Simulation summary

6-atom Al cluster on the bare RuO2(110) surface, most stable flat-lying geometry / DFT (PBEsol) (remark: the slab's magnetism may be an artefact) / minimum Al–Al distance within the cluster: 2.55 Å / shortest distance to a surface O atom: 1.78 Å / net Bader charge of the cluster: 7.24 e / net Hirshfeld spin moment of the cluster: 0.0 Bohr magnetons / cluster–support adhesion energy, E_adh (gas-phase cluster fixed in the adsorbed geometry as reference, positive for binding): 17.94 eV
supported Al_2 cluster on a single layer of MoTe2, most stable flat-lying geometry / r²SCAN+rVV10 / minimum Al–Al distance within the cluster: 2.77 Å / shortest distance to a surface Te atom: 2.85 Å / net Bader charge of the cluster: 1.00 e / net Hirshfeld spin moment of the cluster: 0.6 Bohr magnetons / cluster–support adhesion energy, E_adh (gas-phase cluster fixed in the adsorbed geometry as reference, positive for binding): 1.59 eV